DFT results

compound & functional & remark & result \\
\hline
the gas-phase reaction PdCp(allyl) + NH3 → Pd(allyl)(NH2) + CpH & CCSD(T)//PBE0-D3(BJ) & not checked against measurements; the saddle lies below the separated products; the barrier from the reactants' complex may be much higher & single-step enthalpy of the transition state relative to separated reactants at 298 K 90.0 kJ mol⁻¹ \\
CH3NC(CH3)NCH2/Ru(0001) adsorption system & r2SCAN+rVV10//rev-vdW-DF2 & the same calculation in rev-vdW-DF2 missed its lab check on binding energies & ΔG of adsorption at 200 °C and a pressure of 10 Pa, harmonic adsorbate model -2.28 eV; ΔG of adsorption at 300 °C and a pressure of 10 Pa, harmonic adsorbate model -1.98 eV; ΔG of adsorption at 400 °C and a pressure of 10 Pa, harmonic adsorbate model -1.69 eV \\